Formula	System	Functional	Remark	ΔE<sub>TS</sub> (vs. separated reactants) [eV]	Barrier height measured from the adsorbed state [eV]	Energy of the adsorbed products relative to the separated reactants [eV]
amorphous SiO<sub>2</sub> with 4.1 OH/nm²	reaction O-[C8H11O2Si]* + MoO2Cl2 → O-MoOCl2(O[C8H11O2Si])* at a full inhibitor layer of trimethoxy(phenyl)silane (bound by SiPh(OMe)3 + H* → SiC8H11O2* + CH4O; 2.1 per nm²), surface cell area 1.45 nm²	ωB97M-V//r²SCAN+rVV10	not checked against measurements; one patch of a glass that a learned potential made; the slab has a lower form	0.77	1.57	-0.58